{"formula": "bare (0001) β-Si₃N₄", "case": "surface Si atom (bonded to 3 N, and to C of the adsorbate; 0.1 Å below the adsorbate-free surface's top heavy atom) beside the adsorbed product of the step AlMe2(OiPr) → AlMe(OiPr)* + Me*, coverage 0.67 per nm²", "xc": "r²SCAN ΔSCF on r²SCAN+rVV10 geometries", "remark": "its lab check passed, but had no case like this; the surface is metastable, as it has a lower form; the product may have lower forms", "binding energy Eb of the silicon 2p3/2 level with respect to the vacuum level of the surface without adsorbates (calibrated to one measured line) [eV]": 106.61, "binding energy offset of the silicon 2p3/2 photoemission peak from the substrate's own peak [eV]": -0.20, "Si 2p3/2 core-level shift excluding final-state screening, relative to the same line of the substrate [eV]": -0.28, "ΔBE_final(Si 2p3/2) vs. substrate peak [eV]": 0.08}